Si-H cleavage by OH⁻(aq) in Si(SiH₃)₃-H (cluster model for Si), no additional explicit H2O molecules, 1 mol/L etchant, associative route | LC-ωPBE-D3(BJ)/SMD//B3LYP-D4 (remark: this method missed its lab check; the change with temperature is unreliable; with so few waters the barrier may be far off) | log₁₀(k_TST/s⁻¹) per bond (80 °C, [etchant] = 1 M) 6.6
aqueous cleavage of the Si-O bond of Si(OSi(OH)3)F2-OSi(OH)3 (a cluster model of SiO2) by HF2⁻, 3 extra explicit H2O, [etchant] = 1 M, associative pathway | LC-ωPBE-D3(BJ)/SMD//B3LYP-D4 (remark: this method missed its lab check; the change with temperature is unreliable) | log₁₀(k_TST/s⁻¹) per bond (80 °C, [etchant] = 1 M) 7.6
water attack that cleaves the Ge–N bond of the oxidized germanium nitride surface model GeF₃-NHGe(OH)₃ in an aqueous medium, extra explicit H2O: 3, medium: pure water, mechanism: associative | LC-ωPBE-D3(BJ)/SMD//B3LYP-D4 (remark: this method missed its lab check; the change with temperature is unreliable) | log10 of the reaction rate per bond in 1/s from the Eyring equation for pure water at 80 °C 6.3 | log10 of the reaction rate per bond in 1/s from the Eyring equation for pure water at 160 °C 7.6
H₃PO₄-mediated In–As bond scission in the InAs model cluster InCl₂(H₂O)-AsH₂ in water, with 3 extra explicit water molecules and 1 M etchant, route where the new group first attaches to the metal | ωB97M-V/SMD//B3LYP-D4 (remark: this method missed its lab check; the metal has fewer neighbors than in many solids, so may react far more easily than its film; the metal may hold too few waters; ωB97M-V's barriers on metals are below measured ones) | log₁₀(k_TST/s⁻¹) per bond (25 °C, [etchant] = 1 M) 0.9
hydrolysis of the Al–N bond in the AlN cluster model AlCl₂(H₂O)-NH₂ by H2O in aqueous solution, 3 extra explicit H2O, pure water, hydrolysis reaction | LC-ωPBE-D3(BJ)/SMD//B3LYP-D4 (remark: this method missed its lab check; the change with temperature is unreliable; the metal has fewer neighbors than in many solids, so may react far more easily than its film; the metal may hold too few waters; ωB97M-V's barriers on metals are below measured ones) | log10 of the reaction rate per bond in 1/s from the Eyring equation for pure water at 80 °C 6.5 | log10 of the reaction rate per bond in 1/s from the Eyring equation for pure water at 160 °C 6.4
breaking of the Si–P bond of cluster Si(OH)₃–PH₂ (model of phosphorus-doped Si) by OH⁻ ions in water, 3 extra explicit H2O, [etchant] = 1 M, associative pathway | r²SCAN-D4/SMD//B3LYP-D4 (remark: this method missed its lab check; the change with temperature is unreliable) | log₁₀(k_TST/s⁻¹) per bond (80 °C, [etchant] = 1 M) 4.5
silicon–bromine bond cleavage by HF in aqueous media on a halogen-etched silicon surface modeled as a Si(SiH₃)₃–Br cluster, cluster-continuum, 1 added explicit waters, etchant at 1 M, addition–elimination via an adduct | r²SCAN-D4/SMD//B3LYP-D4 (remark: this method missed its lab check; the change with temperature is unreliable) | log₁₀(k_TST/s⁻¹) per bond (80 °C, [etchant] = 1 M) 6.4
aqueous oxidation of the Si-Si bond of SiF-Si at a corner of a ten-atom cage cut from silicon and capped with H, as on a (111) face (a cluster model of silicon) by H2O2 with F⁻, 3 more explicit waters, c(etchant) = 1 mol/L, etchant preassembled, oxidation in multiple steps | LC-ωPBE-D3(BJ)/SMD//B3LYP-D4 (remark: this method missed its lab check; the change with temperature is unreliable) | log10 of the per-bond transition state theory rate in s⁻¹ at 80 °C with 1 M preformed etchant complex -1.8
HF-mediated Si–Ge bond scission in the SiGe model cluster Si(GeH₃)(OH)₂-GeH₃ in water, no additional explicit H2O molecules, 1 mol/L etchant, direct route without an adduct | LC-ωPBE-D3(BJ)/SMD//B3LYP-D4 (remark: this method missed its lab check; the change with temperature is unreliable; ωB97M-V's barriers for Ge and SiGe are far above those from measured etch rates) | log₁₀(k_TST/s⁻¹) per bond (80 °C, [etchant] = 1 M) -11.7
Si-N bond-breaking reaction in wet etching of silicon nitride by aqueous H₃PO₄ plus H₃O⁺ (cluster model SiF₃-N(SiH₃)₂), associative reaction path, 1 M etchant as a preformed complex, 3 added explicit waters | r²SCAN-D4/SMD//B3LYP-D4 (remark: this method missed its lab check; the change with temperature is unreliable; ωB97M-V's Si-N barriers are far below those from measured etch rates) | log10 of the per-bond transition state theory rate in s⁻¹ at 80 °C with 1 M preformed etchant complex 4.7 | log10 of the per-bond transition state theory rate in s⁻¹ at 160 °C with 1 M preformed etchant complex 4.2
H₃PO₄-mediated Hf–O bond scission in the HfO₂ model cluster Hf(OH)₃-OHf(OH)₃ in water, with 2 extra explicit water molecules and 1 M etchant, route where the new group first attaches to the metal | r²SCAN-D4/SMD//B3LYP-D4 (remark: this method missed its lab check; the change with temperature is unreliable; the metal has fewer neighbors than in many solids, so may react far more easily than its film; the metal may hold too few waters; ωB97M-V's barriers on metals are below measured ones; forms with a further bridge, which can be much lower, were left out) | log₁₀(k_TST/s⁻¹) per bond (80 °C, [etchant] = 1 M) 6.0 | log₁₀(k_TST/s⁻¹) per bond (160 °C, [etchant] = 1 M) 7.3
aqueous HO₂⁻ oxidizing the Si-Si bond of the silicon model cluster SiF₃-SiF₃, 3 additional explicit water molecules, 1 M etchant, stepwise oxidation | LC-ωPBE-D3(BJ)/SMD//B3LYP-D4 (remark: this method missed its lab check; the change with temperature is unreliable) | log₁₀(k_TST/s⁻¹) per bond (80 °C, [etchant] = 1 M) 5.3